Computed values

Calculations on a (110)-oriented surface of Ra2PbTeO6 [Fm-3m] (6.2 Å thick layer) with HISS (remark: doubtful: it includes the strain energy of another functional's geometry) yield an E_surf of 0.50 J m⁻².

Calculations on a (010)-oriented surface of BaAg2Te2 [Pnma] (9.2 Å thick layer) with LDA (remark: doubtful: it includes the strain energy of another functional's geometry) yield an E_surf of 0.52 J m⁻².

With HSE06, we obtain for the (100) surface of Cd2ZnSeTe2 [I-4m2] (8.8 Å film) an E_surf of 0.26 J m⁻².

With LDA (VWN), we obtain for the (110) surface of RhAg8 [I4/mmm] (12.0 Å film) (remark: doubtful: it includes the strain energy of another functional's geometry) an E_surf of 1.28 J m⁻².

With HSE06, we obtain for the (11-20) surface of AgCl [R3m] (4.2 Å film) (remark: doubtful: it includes the strain energy of another functional's geometry) an E_surf of 0.10 J m⁻².

Calculations on a (001)-oriented surface of wolframite-type InNbO4 (7.7 Å thick layer) with r²SCAN (remark: doubtful: it includes the strain energy of another functional's geometry) yield an E_surf of 1.43 J m⁻².

With AM05, we obtain for a (010)-oriented surface of Ba2NiB2O6 [C2/m] (7.9 Å thick layer) (remark: doubtful: it includes the strain energy of another functional's geometry) an E_surf of 0.86 J m⁻².

Calculations on a (001)-oriented surface of Hf2N [Pnnm] (4.8 Å thick layer) with HISS+SOC (remark: doubtful: it includes the strain energy of another functional's geometry) yield an E_surf of 2.61 J m⁻².

Calculations on a (110)-oriented surface of SnPtS2Te2 [Imm2] (10.8 Å thick layer) with r2SCAN+SOC (remark: doubtful: it includes the strain energy of another functional's geometry) yield an E_surf of 0.45 J m⁻².

With MACE-MPA-0 (machine-learned potential), we obtain for a (110)-oriented surface of CuAl5 [Pmmm] (9.0 Å thick layer) an E_surf of 0.72 J m⁻².

With r²SCAN, we obtain for a (010)-oriented surface of In2AlNP2 [Imm2] (9.8 Å thick layer) an E_surf of 0.89 J m⁻².

Calculations on the (010) surface of Ge2Bi2Se5 [Cm] (11.5 Å film) with optB86b-vdW (remark: doubtful: it includes the strain energy of another functional's geometry) yield an E_surf of 0.33 J m⁻².

Calculations on a (110)-oriented surface of Cr5Mn [C2/m] (10.6 Å thick layer) with MEAM (force field) yield an E_surf of 2.27 J m⁻².

With MS1, we obtain for a (100)-oriented surface of AgPb2ClBr4 [C2/m] (17.8 Å thick layer) (remark: doubtful: it includes the strain energy of another functional's geometry) an E_surf of 0.14 J m⁻².

With LDA, we obtain for a (10-10)-oriented surface of Hf2ZnC [P6_3/mmc] (14.0 Å thick layer) (remark: doubtful: it includes the strain energy of another functional's geometry) an E_surf of 2.42 J m⁻².

With PET-OMAD-S (machine-learned potential), we obtain for the (110) surface of CaZn3Ge2 [C2/m] (7.8 Å film) an E_surf of 0.76 J m⁻².